BaCuSe2, (001) film, about 9 Å thick (on the ordered crystal's own axes), with Te for the outermost Se; rev-vdW-DF2; workfunction: 5.34 eV
HfTiSSe₃, neutral sulfur-site vacancy in a sheet, cell size N_atoms = 36; DFT (PBEsol) (remark: doubtful); workfunction: 5.10 eV
(100) Zr₃CP surface in Cmcm, 3.4 Å thick film; vdW-DF3-opt2; workfunction: 3.35 eV
(010) Ru₃Pt₂Ni surface in Cm, 5.4 Å thick film; DFT (PBEsol) (remark: doubtful); workfunction: 4.89 eV
(100) TiRh₂ surface in Pnma, 10.5 Å thick film; DFT-LDA; workfunction: 4.22 eV
(112̄0) LaZnSi surface in P6̄m2, 23.0 Å thick film; r2SCAN meta-GGA; workfunction: 3.40 eV
YNiZn3 in P21/m, (001) surface, 13.0 Å film; r2SCAN meta-GGA; workfunction: 3.39 eV
(101) Co₃Si surface in I4/mcm, 8.0 Å thick film; DFT (PBEsol); workfunction: 4.94 eV
Sn4PSe3 in I4/mmm, (100) surface, 14.5 Å film; HISS; workfunction: 4.47 eV
(010) Fe₂CoNi₃ surface in Cmmm, 10.4 Å thick film; WC; workfunction: 4.36 eV
(001) Mo₃Zn₂N surface in P4₁32, 8.4 Å thick film; r2SCAN meta-GGA; workfunction: 4.31 eV
(110) NiAs-type IrSn surface, 10.4 Å thick film; r2SCAN meta-GGA; workfunction: 4.46 eV
(112̄0) RhNi₂Te₆ surface in P3̄1m, 6.7 Å thick film; DFT (PBEsol); workfunction: 5.03 eV
(100) RhGaO₄ surface in I4₁md, 9.5 Å thick film; HSE06 hybrid DFT; workfunction: 7.54 eV
(101) Hf₃RhCu₂ surface in P4/mmm, 9.2 Å thick film; HSE12; workfunction: 3.74 eV
(100) Y₂Au₂Bi surface in P4/mbm, 3.9 Å thick film; r2SCAN meta-GGA; workfunction: 4.07 eV
YIr2P2, (100) film, about 8 Å thick (on the ordered crystal's own axes), with Pt for the outermost Ir; N12; workfunction: 4.06 eV
TaWMo, slab model of the (100) surface, ~13 Å thick, outermost Mo replaced by Co; HSEsol+SOC; workfunction: 3.96 eV
NiAl₂, slab model of the (100) surface, film thickness ca. 8 Å, Miller indices {100} in the underlying tetragonal lattice, Si substitution at the outermost Al positions; optB88-vdW; workfunction: 4.54 eV
Pt6Ag5 in C2/m, (100) surface, 7.4 Å film; r2SCAN meta-GGA; workfunction: 5.30 eV
(110) Ir₃PtAl₄ surface in P4/mmm, 6.2 Å thick film; r2SCAN meta-GGA; workfunction: 5.01 eV
NiSe, (110) film, about 9 Å thick; HSE06 hybrid DFT; workfunction: 4.89 eV
FePd3Cu in Cmcm, (100) surface, 7.8 Å film; r2SCAN meta-GGA; workfunction: 4.69 eV
(110) Sc₅PtAu₄ surface in P4/mmm, 4.7 Å thick film; HSE06 hybrid DFT; workfunction: 3.71 eV
(112̄0) CaIrGaAl surface in R3m, 17.1 Å thick film; DFT-LDA; workfunction: 4.27 eV
Ti2CoNiSi2 in Pmc21, (010) surface, 13.8 Å film; HSE06 hybrid DFT; workfunction: 3.62 eV
(112̄0) CuGePSe surface in R3m, 13.4 Å thick film; DFT-LDA; workfunction: 4.89 eV
(110) MgScAu₂ surface in Fm3̄m, 11.7 Å thick film; r2SCAN+SOC; workfunction: 3.91 eV
Nb4GeSe8 in C2/m, sheet, 2 layers; r2SCAN+rVV10; workfunction: 5.66 eV
V2WSi6 in C222, (001) surface, 19.1 Å film; HSE06 hybrid DFT; workfunction: 4.24 eV
(110) SrIrCuO₅ surface in C2/c, 10.1 Å thick film; DFT (PBEsol) (remark: doubtful); workfunction: 4.50 eV
(110) Hf₂MoIn surface in P4/mmm, 9.7 Å thick film; r2SCAN meta-GGA; workfunction: 4.56 eV